Calculated properties

## oxygen-vacancy–fluorine complex near the interface of an amorphous Al2O3 film on amorphous InGaZnO4, 2.5 Å into the amorphous InGaZnO4 from interface 2
r2SCAN results
remark: one site in one model; a nearby site is lower; a lower state of another sort isn't counted; a lower structure may be missing; not checked against measurements
binding energy Eb referenced to an isolated F atom, positive for a bound state, for the Fermi level at the valence band maximum of amorphous InGaZnO4: 3.89 eV
E_bind of F (isolated-atom reference, positive = stable against loss of the atom), EF at mid-gap of amorphous InGaZnO4: 4.64 eV